Crystal, Method, Remark, "Log10 of the rate constant in cm³ molecule⁻¹ s⁻¹ (100 °C, high-pressure limit)", "Log10 of the rate constant in cm³ molecule⁻¹ s⁻¹ (200 °C, high-pressure limit)", "Log10 of the rate constant in cm³ molecule⁻¹ s⁻¹ (300 °C, high-pressure limit)", "Log10 of the rate constant in cm³ molecule⁻¹ s⁻¹ (400 °C, high-pressure limit)"
the gas-phase protolysis AlCl3 + PH3 → Al(PH2)Cl2 + HCl, transition-state theory with Eckart tunneling on PW6B95-D3(BJ)//ωB97X-D3(BJ), the same calculation in ωB97M-V missed its lab check on rates, -25.3, -22.7, -20.9, -19.7